DFT results

Mg4Ag3AuSb4 (space group I-4c2, tetragonal) by r2SCAN+rVV10 -> ΔEf -0.3 eV/atom
Al5Se8 (space group R-3m, rhombohedral) by r2SCAN+rVV10 -> ΔEf -0.8 eV/atom
Cu9Cd3SnSb3Se12S (space group R3, rhombohedral) by HSE06 hybrid DFT -> ΔEf -0.4 eV/atom
Mg4MnO5 (space group I4/m) by r2SCAN+U -> ΔEf -2.8 eV/atom
L-SbOF (space group Pnma, orthorhombic) by r2SCAN meta-GGA -> ΔEf -1.9 eV/atom
BiScS3 (space group R3m) by r2SCAN meta-GGA -> ΔEf -1.2 eV/atom
(VO)2P2O7 (space group Pbcn, orthorhombic) by r2SCAN+U -> ΔEf -2.5 eV/atom
Ga4Ge3O12 (space group C2/m) by HSE06 hybrid DFT -> ΔEf -1.8 eV/atom